Computed values

| crystal | system | theory | remark | total energy minus that of 0.375 rutile TiO₂ and 0.625 rutile GeO₂ combined [meV per formula unit] |
|---|---|---|---|---|
| rutile-phase TiO₂ with 5 substitutional Ge on the Ti sublattice per 8-formula-unit supercell | one quasi-random cell, stress-free | HSE06 on r2SCAN+rVV10 geometries | not checked against measurements | 74.2 |